Compound  Case  Method  Remark  Result
gaseous NiI  name: nickel monoiodide  G0W0@ωB97X-D3(BJ)//ωB97X-D3(BJ)  not checked against measurements  ionisation energy of occupied level 1, counted from the highest, degenerate levels grouped 8.7 eV; ionisation energy of occupied level 2, counted from the highest, degenerate levels grouped 8.8 eV; ionisation energy of occupied level 3, counted from the highest, degenerate levels grouped 8.9 eV; ionisation energy of occupied level 4, counted from the highest, degenerate levels grouped 9.5 eV; ionisation energy of occupied level 5, counted from the highest, degenerate levels grouped 10.3 eV; ionisation energy of occupied level 6, counted from the highest, degenerate levels grouped 10.7 eV
gaseous LaEt2(OH)  name: diethyl(hydroxo)lanthanum  G0W0@ωB97X-D3(BJ)//ωB97X-D3(BJ)  not checked against measurements  ionisation energy of occupied level 1, counted from the highest, degenerate levels grouped 7.7 eV; ionisation energy of occupied level 2, counted from the highest, degenerate levels grouped 10.5 eV; ionisation energy of occupied level 3, counted from the highest, degenerate levels grouped 12.1 eV; ionisation energy of occupied level 4, counted from the highest, degenerate levels grouped 12.7 eV; ionisation energy of occupied level 5, counted from the highest, degenerate levels grouped 14.1 eV; ionisation energy of occupied level 6, counted from the highest, degenerate levels grouped 14.3 eV
gaseous GeEtCl3  name: trichloro(ethyl)germane  G0W0@ωB97X-D3(BJ)//ωB97X-D3(BJ)  -  ionisation energy of occupied level 1, counted from the highest, degenerate levels grouped 11.3 eV; ionisation energy of occupied level 2, counted from the highest, degenerate levels grouped 11.9 eV; ionisation energy of occupied level 3, counted from the highest, degenerate levels grouped 12.4 eV; ionisation energy of occupied level 4, counted from the highest, degenerate levels grouped 13.3 eV; ionisation energy of occupied level 5, counted from the highest, degenerate levels grouped 13.5 eV; ionisation energy of occupied level 6, counted from the highest, degenerate levels grouped 13.8 eV
gaseous Me2NNH2  name: 1,1-dimethylhydrazine  G0W0@ωB97X-D3(BJ)//ωB97X-D3(BJ)  -  ionisation energy of occupied level 1, counted from the highest, degenerate levels grouped 9.0 eV; ionisation energy of occupied level 2, counted from the highest, degenerate levels grouped 10.1 eV; ionisation energy of occupied level 3, counted from the highest, degenerate levels grouped 13.3 eV; ionisation energy of occupied level 4, counted from the highest, degenerate levels grouped 13.7 eV; ionisation energy of occupied level 5, counted from the highest, degenerate levels grouped 14.2 eV; ionisation energy of occupied level 6, counted from the highest, degenerate levels grouped 15.1 eV
gaseous SiH(OEt)2  name: diethoxohydridosilicon  G0W0@ωB97X-D3(BJ)//ωB97X-D3(BJ)  not checked against measurements  ionisation energy of occupied level 1, counted from the highest, degenerate levels grouped 7.9 eV; ionisation energy of occupied level 2, counted from the highest, degenerate levels grouped 10.8 eV; ionisation energy of occupied level 3, counted from the highest, degenerate levels grouped 11.0 eV; ionisation energy of occupied level 4, counted from the highest, degenerate levels grouped 11.4 eV; ionisation energy of occupied level 5, counted from the highest, degenerate levels grouped 11.6 eV; ionisation energy of occupied level 6, counted from the highest, degenerate levels grouped 11.8 eV
gaseous Zn(NCO)  name: (isocyanato)zinc  G0W0@ωB97X-D3(BJ)//ωB97X-D3(BJ)  not checked against measurements  ionisation energy of occupied level 1, counted from the highest, degenerate levels grouped 9.1 eV; ionisation energy of occupied level 2, counted from the highest, degenerate levels grouped 10.6 eV; ionisation energy of occupied level 3, counted from the highest, degenerate levels grouped 10.8 eV; ionisation energy of occupied level 4, counted from the highest, degenerate levels grouped 14.9 eV; ionisation energy of occupied level 5, counted from the highest, degenerate levels grouped 15.1 eV; ionisation energy of occupied level 6, counted from the highest, degenerate levels grouped 15.1 eV
gaseous Mo(NtBu)(NMe2)  name: (tert-butylimido)(dimethylamido)molybdenum  G0W0@ωB97X-D3(BJ)//ωB97X-D3(BJ)  not checked against measurements  ionisation energy of occupied level 1, counted from the highest, degenerate levels grouped 7.2 eV; ionisation energy of occupied level 2, counted from the highest, degenerate levels grouped 7.3 eV; ionisation energy of occupied level 3, counted from the highest, degenerate levels grouped 7.8 eV; ionisation energy of occupied level 4, counted from the highest, degenerate levels grouped 8.2 eV; ionisation energy of occupied level 5, counted from the highest, degenerate levels grouped 8.8 eV; ionisation energy of occupied level 6, counted from the highest, degenerate levels grouped 9.0 eV
gaseous WOCl4(NHMe2)  name: tetrachloro(dimethylamine)oxotungsten  G0W0@ωB97X-D3(BJ)//ωB97X-D3(BJ)  not checked against measurements  ionisation energy of occupied level 1, counted from the highest, degenerate levels grouped 10.7 eV; ionisation energy of occupied level 2, counted from the highest, degenerate levels grouped 11.1 eV; ionisation energy of occupied level 3, counted from the highest, degenerate levels grouped 11.4 eV; ionisation energy of occupied level 4, counted from the highest, degenerate levels grouped 11.5 eV; ionisation energy of occupied level 5, counted from the highest, degenerate levels grouped 11.6 eV; ionisation energy of occupied level 6, counted from the highest, degenerate levels grouped 12.3 eV
gaseous Si2HCl5  name: pentachlorodisilane  G0W0@ωB97X-D3(BJ)//ωB97X-D3(BJ)  -  ionisation energy of occupied level 1, counted from the highest, degenerate levels grouped 10.8 eV; ionisation energy of occupied level 2, counted from the highest, degenerate levels grouped 12.1 eV; ionisation energy of occupied level 3, counted from the highest, degenerate levels grouped 12.4 eV; ionisation energy of occupied level 4, counted from the highest, degenerate levels grouped 12.7 eV; ionisation energy of occupied level 5, counted from the highest, degenerate levels grouped 13.1 eV; ionisation energy of occupied level 6, counted from the highest, degenerate levels grouped 14.5 eV
gaseous Sb(tBu)Cl2  name: (tert-butyl)dichloroantimony  G0W0@ωB97X-D3(BJ)//ωB97X-D3(BJ)  -  ionisation energy of occupied level 1, counted from the highest, degenerate levels grouped 9.2 eV
gaseous InMe2(CH2tBu)  name: dimethyl(neopentyl)indium  G0W0@ωB97X-D3(BJ)//ωB97X-D3(BJ)  -  ionisation energy of occupied level 1, counted from the highest, degenerate levels grouped 8.7 eV
gaseous SbH2(SH)  name: dihydrido(sulfanyl)antimony  G0W0@ωB97X-D3(BJ)//ωB97X-D3(BJ)  -  ionisation energy of occupied level 1, counted from the highest, degenerate levels grouped 9.7 eV